DFT results

| formula | space group | theory | result |
|---|---|---|---|
| Ca4BiTe2Br | Cmme | PET-OMat-S+D3(BJ) (machine-learned potential) | Hill-averaged shear modulus GH 22.83 GPa; VRH Young's modulus 57.06 GPa; maximum zone-centre vibrational frequency of the computational cell 226.8 cm^-1; E − E(I4/mmm ordering) 17.20 meV/atom; Poisson's ratio νH in the Hill approximation 0.250; polycrystalline longitudinal elastic wave velocity vl 3.813 km s⁻¹ |
| LuCo | Pm-3m | PBEsol+SOC | net magnetization 0.1 μB/atom |